Simulation summary

A neutral Sb interstitial in Sn6Sb2TeSe3 in P-1 (36-atom cell, from the pure elements) was studied in r²SCAN+SOC (remark: doubtful: it includes the strain energy of another functional's geometry), where its formation energy equals 1.00 eV.
A neutral O vacancy (next to 1 Ag, 1 Ni and 2 Pt) in AgNiPtO4 in Imma (28-atom cell, from the pure elements) was studied in r²SCAN, where its formation energy equals 1.96 eV.
Neutral interstitial Se (Se_i) in Cd8S3Se5 in #156 (relative to the pure elements, supercell of 48 atoms) was studied in GGA-PBEsol, where its formation energy equals 1.40 eV.
Within PET-OMat-S (machine-learned potential), a neutral missing S atom (VS) (site 2 of 4) in CdS (cadmium sulfide) in #160 (32-atom supercell, Cd-rich conditions) is found to have a formation energy of 1.37 eV.
A neutral N interstitial in SrCoSi in P4/nmm (24-atom cell, from the pure elements) was studied in GGA-PBEsol, where its formation energy equals -1.69 eV.
Within MS1, a neutral Pd-on-Sb antisite defect (PdSb) in Pd5TiSb in #123 (relative to the pure elements, supercell of 28 atoms) (remark: doubtful: it includes the strain energy of another functional's geometry) is found to have a formation energy of 0.77 eV.
Neutral interstitial Ni (Ni_i) in ZnNiAs in #129 (relative to the pure elements, supercell of 24 atoms) was studied in r²SCAN+rVV10, where its formation energy equals 0.53 eV.
A neutral missing Rb atom (VRb) (16-fold site) in Hg19Rb5 in #87 (24-atom supercell, Rb-rich conditions) was studied in GGA-PBEsol, where its formation energy equals 1.54 eV.
A neutral missing As atom (VAs) (site 1 of 3) in AlIn5As3Sb3 in #6 (relative to the pure elements, supercell of 24 atoms) was studied in PET-OMat-S (machine-learned potential), where its formation energy equals 2.04 eV.
A neutral Ta-on-Zr antisite in a sheet of Zr2TaS6 (27-atom cell, from the pure elements) was studied in WC (remark: doubtful: it includes the strain energy of another functional's geometry), where its formation energy equals 2.02 eV.
Within PET-MAD-S 1.6 (machine-learned potential), a neutral missing Sn atom (VSn) (6-fold site) in Sn4Pt3 in #166 (28-atom supercell, Sn-rich conditions) is found to have a formation energy of 2.31 eV.
Within r²SCAN+D3(BJ), a neutral Pt-on-Se antisite defect (PtSe) (site 1 of 4) in Pt3SnSe8 in #164 (relative to the pure elements, supercell of 36 atoms) is found to have a formation energy of 1.11 eV.
A neutral missing O atom (VO) (site 4 of 10) in CuLi6B4O10 in #1 (relative to the pure elements, supercell of 42 atoms) was studied in HSE (remark: doubtful: it includes the strain energy of another functional's geometry), where its formation energy equals 5.61 eV.
A neutral missing Se atom (VSe) (site 2 of 2) in Sc4GeTeSe2 in #10 (relative to the pure elements, supercell of 32 atoms) was studied in optB88-vdW (remark: doubtful: it includes the strain energy of another functional's geometry), where its formation energy equals 4.46 eV.
Within HSE, a neutral W-on-Al antisite defect (WAl) in AlW5N6 in #156 (relative to the pure elements, supercell of 48 atoms) (remark: doubtful: it includes the strain energy of another functional's geometry) is found to have a formation energy of 2.41 eV.
Within r²SCAN, a neutral O interstitial in RbSnBi in P63mc (24-atom cell, from the pure elements) is found to have a formation energy of -2.56 eV.